{"formula": "slab model of the antipolar orthorhombic Pbca HfO2 (010) surface (free-standing, 6 cation layers)", "case": "2 adsorbed H2O per face per 50 Å² surface unit cell, indices based on a 10.0 × 5.2 × 5.0 Å unit cell", "xc": "one-shot HSE06 on r2SCAN+rVV10 orbitals and geometries", "remark": "not checked against measurements; sensitive to the arrangement of H", "change in ionisation energy from the bare film (from the bulk band edge, mean of both faces) [eV]": -2.08}